Formula  Symmetry  Theory  E_f [eV atom⁻¹]
CaGeSi  P2/m, #10  DFT (r2SCAN)  -0.49
Hf3Ni2RhAl3  P-62m, #189  DFT (r2SCAN)  -0.73
Nb6MoCo  I4/mmm, #139  DFT (r2SCAN)  -0.03
BaIn2As2  P21/m, #11  r2SCAN+rVV10  -0.81
Ba3CuTe2O9  P-3m1  DFT (r2SCAN)  -1.98
Li4Np3TiS8  R-3m  DFT (r2SCAN)  -1.79
Mg2Rh3In  Cmmm  DFT (r2SCAN)  -0.55
InAlVCl6  P-31c, #163  r2SCAN+U+rVV10  -1.51
CaMn2PuO6  R3, #146  r2SCAN+U  -2.73
Cd2Si2As3P  C2  DFT (r2SCAN)  -0.22
Ta4NiB  P4/mcc, #124  DFT (r2SCAN)  -0.41
Na3Ti2O2(PO4)2F  Fmm2, #42  DFT (r2SCAN)  -2.82
Ag2CuF4  C2/m  DFT (r2SCAN)  -1.43
CaNiSi  C2/m, #12  DFT (r2SCAN)  -0.54
TiIrPd  Cmcm  DFT (r2SCAN)  -0.69
Y7Ga2Te2  Imm2  DFT (r2SCAN)  -0.89
Ba2AlSbO6  Fm-3m, #225  DFT (r2SCAN)  -2.70
Y8BiSb5  I-4, #82  r2SCAN+rVV10  -1.16
TiP4O12  C2/c, #15  DFT (r2SCAN)  -2.41
Y6GaAl2  Immm, #71  DFT (r2SCAN)  -0.36
K3AgCu2Cl8  P-3m1, #164  r2SCAN+rVV10  -1.37
Ca4Pt2In5  P2/m, #10  DFT (r2SCAN)  -0.67
TaNbMn2  Fm-3m, #225  DFT (r2SCAN)  -0.05
CdP15  P-1, #2  r2SCAN+rVV10  0.02